Relaxed structures from a DFT study of Mg on Ga's site next to Si on Ga's site in GaAs (F-43m)

They can include metastable forms, forms that only their symmetry keeps from distorting, and reference structures, such as a clean host or a free molecule. Many lattices were held, and may come from another functional. Learned potentials proposed many of the starting structures, and made any amorphous part.

A supercell with the defect (32 As, 30 Ga, 1 Mg and 1 Si atoms), relaxed in r2SCAN:
64
Lattice="0 0 -11.3358 11.3362 0 0 0 -11.3362 0" pbc="T T T"
Mg 8.518 -8.518 -11.313
Ga 0.012 -5.656 -11.305
Ga 2.831 -2.831 -11.312
Ga 5.656 -0.011 -11.305
As 4.292 -7.052 -9.951
As 7.052 -4.292 -9.951
As 7.04 -9.974 -9.88
As 1.415 -9.901 -9.926
As 9.975 -7.04 -9.88
As 1.421 -4.229 -9.914
As 4.229 -1.42 -9.914
As 9.901 -1.416 -9.926
Ga 2.818 -11.32 -8.506
Ga 0.013 -8.469 -8.492
Ga 5.693 -8.533 -8.496
Ga 8.532 -5.693 -8.496
Ga 2.837 -5.638 -8.505
Ga 5.639 -2.836 -8.505
Ga 11.32 -2.819 -8.507
Ga 8.47 -0.013 -8.493
As 4.237 -9.908 -7.084
As 9.916 -9.915 -7.1
As 1.444 -7.08 -7.077
As 7.096 -7.096 -7.083
As 4.252 -4.251 -7.07
As 9.908 -4.238 -7.084
As 1.409 -1.409 -7.091
As 7.081 -1.443 -7.076
Ga 5.673 -11.327 -5.663
Ga 11.326 -11.326 -5.681
Ga 2.837 -8.499 -5.671
Ga 8.51 -8.51 -5.657
Ga 5.677 -5.677 -5.673
Ga 11.327 -5.673 -5.663
Ga 2.824 -2.824 -5.668
Ga 8.499 -2.838 -5.671
As 1.431 -9.921 -4.275
As 4.244 -7.084 -4.265
As 7.084 -4.244 -4.265
As 9.921 -1.432 -4.275
As 7.086 -9.908 -4.226
As 9.907 -7.087 -4.226
As 1.424 -4.25 -4.24
As 4.25 -1.424 -4.241
Ga 0.01 -8.536 -2.851
Ga 8.535 -0.011 -2.852
Ga 2.83 -11.333 -2.837
Ga 5.636 -8.472 -2.828
Ga 2.829 -5.696 -2.831
Ga 8.473 -5.636 -2.828
Ga 5.695 -2.829 -2.831
Ga 11.334 -2.83 -2.837
As 9.96 -9.962 -1.477
As 4.258 -9.931 -1.416
As 1.399 -7.087 -1.418
As 7.008 -7.008 -1.402
As 4.271 -4.271 -1.378
As 9.932 -4.258 -1.416
As 1.438 -1.438 -1.419
As 7.085 -1.399 -1.418
Ga 2.836 -8.498 -0.031
Si 5.657 -5.657 -0.025
Ga 8.498 -2.836 -0.032
Ga 0.004 -0.004 -0.031

A supercell with the defect (32 As, 30 Ga, 1 Mg and 1 Si atoms), relaxed in HSE06:
64
Lattice="0 0 -11.3358 11.3362 0 0 0 -11.3362 0" pbc="T T T"
Mg 8.515 -8.515 -11.313
Ga 0.01 -5.659 -11.306
Ga 2.833 -2.833 -11.312
Ga 5.658 -0.01 -11.306
As 4.293 -7.049 -9.955
As 7.049 -4.293 -9.955
As 7.04 -9.973 -9.88
As 1.416 -9.901 -9.926
As 9.973 -7.041 -9.88
As 1.42 -4.231 -9.915
As 4.23 -1.42 -9.915
As 9.901 -1.416 -9.926
Ga 2.82 -11.322 -8.506
Ga 0.012 -8.471 -8.492
Ga 5.693 -8.531 -8.497
Ga 8.531 -5.693 -8.498
Ga 2.837 -5.639 -8.506
Ga 5.64 -2.836 -8.505
Ga 11.322 -2.821 -8.506
Ga 8.471 -0.011 -8.492
As 4.238 -9.908 -7.085
As 9.916 -9.916 -7.098
As 1.443 -7.08 -7.078
As 7.092 -7.093 -7.084
As 4.252 -4.251 -7.072
As 9.908 -4.238 -7.085
As 1.41 -1.41 -7.091
As 7.081 -1.443 -7.077
Ga 5.672 -11.329 -5.663
Ga 11.328 -11.328 -5.679
Ga 2.836 -8.501 -5.67
Ga 8.508 -8.508 -5.66
Ga 5.675 -5.675 -5.672
Ga 11.329 -5.672 -5.663
Ga 2.825 -2.826 -5.668
Ga 8.501 -2.836 -5.67
As 1.431 -9.922 -4.273
As 4.243 -7.084 -4.266
As 7.084 -4.244 -4.265
As 9.922 -1.432 -4.272
As 7.086 -9.906 -4.227
As 9.906 -7.085 -4.227
As 1.426 -4.251 -4.24
As 4.251 -1.425 -4.241
Ga 0.007 -8.536 -2.851
Ga 8.536 -0.008 -2.851
Ga 5.636 -8.472 -2.827
Ga 2.831 -5.698 -2.83
Ga 8.471 -5.636 -2.827
Ga -0.001 -2.832 -2.835
Ga 5.697 -2.83 -2.83
Ga 2.832 0.001 -2.836
As 9.959 -9.959 -1.473
As 4.258 -9.931 -1.416
As 1.398 -7.086 -1.419
As 7.003 -7.004 -1.399
As 4.273 -4.273 -1.377
As 9.931 -4.258 -1.416
As 1.438 -1.439 -1.418
As 7.086 -1.398 -1.419
Ga 2.836 -8.498 -0.033
Si 5.655 -5.655 -0.021
Ga 8.498 -2.836 -0.033
Ga 0.004 -0.004 -0.03

A supercell with the defect (32 As, 30 Ga, 1 Mg and 1 Si atoms), relaxed in PBEsol:
64
Lattice="0 0 -11.3358 11.3362 0 0 0 -11.3362 0" pbc="T T T"
Mg 8.518 -8.518 -11.313
Ga 0.013 -5.656 -11.304
Ga 2.832 -2.832 -11.313
Ga 5.656 -0.013 -11.304
As 7.037 -9.975 -9.879
As 1.414 -9.9 -9.927
As 4.29 -7.056 -9.947
As 9.976 -7.038 -9.879
As 7.056 -4.29 -9.948
As 1.42 -4.228 -9.914
As 4.228 -1.42 -9.914
As 9.9 -1.414 -9.927
Ga 2.818 -11.32 -8.507
Ga 0.014 -8.469 -8.49
Ga 5.691 -8.532 -8.493
Ga 8.532 -5.692 -8.494
Ga 2.837 -5.639 -8.505
Ga 5.64 -2.836 -8.505
Ga 11.319 -2.818 -8.507
Ga 8.47 -0.013 -8.491
As 4.235 -9.909 -7.083
As 9.915 -9.915 -7.1
As 1.444 -7.08 -7.076
As 7.095 -7.096 -7.082
As 4.252 -4.251 -7.07
As 9.908 -4.236 -7.084
As 1.408 -1.409 -7.091
As 7.081 -1.444 -7.076
Ga 5.673 -11.329 -5.664
Ga 11.327 -11.327 -5.68
Ga 2.836 -8.5 -5.669
Ga 8.51 -8.51 -5.657
Ga 5.676 -5.676 -5.673
Ga 11.329 -5.672 -5.664
Ga 2.825 -2.824 -5.669
Ga 8.5 -2.837 -5.669
As 1.432 -9.922 -4.275
As 4.244 -7.084 -4.266
As 7.083 -4.244 -4.266
As 9.922 -1.433 -4.274
As 7.086 -9.908 -4.226
As 9.908 -7.085 -4.226
As 1.424 -4.25 -4.241
As 4.25 -1.424 -4.242
Ga 0.012 -8.535 -2.853
Ga 8.535 -0.012 -2.853
Ga 2.831 -11.334 -2.835
Ga 5.634 -8.473 -2.83
Ga 2.83 -5.697 -2.831
Ga 8.472 -5.635 -2.83
Ga 5.697 -2.829 -2.831
Ga 11.335 -2.831 -2.835
As 9.961 -9.962 -1.48
As 4.259 -9.933 -1.416
As 1.397 -7.086 -1.418
As 7.009 -7.01 -1.409
As 4.267 -4.267 -1.383
As 9.932 -4.26 -1.416
As 1.437 -1.438 -1.418
As 7.086 -1.397 -1.418
Ga 2.837 -8.498 -0.032
Si 5.656 -5.656 -0.025
Ga 8.498 -2.837 -0.033
Ga 0.004 -0.004 -0.031

A supercell with the defect (32 As, 30 Ga, 1 Mg and 1 Si atoms), relaxed in RPBE:
64
Lattice="0 0 -11.3358 11.3362 0 0 0 -11.3362 0" pbc="T T T"
Mg 8.516 -8.516 -11.315
Ga 0.01 -5.659 -11.303
Ga 2.833 -2.833 -11.314
Ga 5.659 -0.01 -11.303
As 4.295 -7.051 -9.951
As 7.05 -4.295 -9.952
As 7.048 -9.964 -9.888
As 1.414 -9.897 -9.929
As 9.964 -7.048 -9.888
As 1.418 -4.229 -9.913
As 4.229 -1.418 -9.913
As 9.897 -1.414 -9.93
Ga 2.816 -11.318 -8.508
Ga 0.011 -8.468 -8.493
Ga 5.693 -8.529 -8.498
Ga 8.529 -5.693 -8.498
Ga 2.839 -5.638 -8.507
Ga 5.639 -2.838 -8.507
Ga 11.318 -2.817 -8.508
Ga 8.469 -0.011 -8.494
As 4.238 -9.908 -7.086
As 9.916 -9.916 -7.102
As 1.444 -7.079 -7.078
As 7.095 -7.095 -7.082
As 4.253 -4.252 -7.07
As 9.908 -4.238 -7.086
As 1.408 -1.409 -7.092
As 7.079 -1.444 -7.078
Ga 5.672 -11.328 -5.664
Ga 11.326 -11.327 -5.68
Ga 2.837 -8.5 -5.67
Ga 8.511 -8.511 -5.658
Ga 5.677 -5.676 -5.673
Ga 11.328 -5.672 -5.663
Ga 2.824 -2.824 -5.67
Ga 8.5 -2.837 -5.67
As 1.432 -9.923 -4.273
As 4.246 -7.084 -4.264
As 7.084 -4.246 -4.264
As 9.923 -1.433 -4.273
As 7.085 -9.907 -4.226
As 9.907 -7.086 -4.225
As 1.427 -4.252 -4.24
As 4.251 -1.427 -4.241
Ga 0.009 -8.535 -2.851
Ga 8.535 -0.009 -2.851
Ga 2.832 -11.335 -2.836
Ga 5.64 -8.471 -2.824
Ga 2.832 -5.697 -2.828
Ga 8.471 -5.64 -2.824
Ga -0.001 -2.832 -2.835
Ga 5.697 -2.832 -2.829
As 9.95 -9.95 -1.469
As 4.261 -9.933 -1.415
As 1.397 -7.085 -1.418
As 7.013 -7.014 -1.39
As 4.275 -4.275 -1.376
As 9.933 -4.262 -1.416
As 1.437 -1.437 -1.418
As 7.085 -1.397 -1.418
Ga 2.839 -8.496 -0.034
Si 5.658 -5.658 -0.02
Ga 8.496 -2.839 -0.034
Ga 0.001 -0.001 -0.031
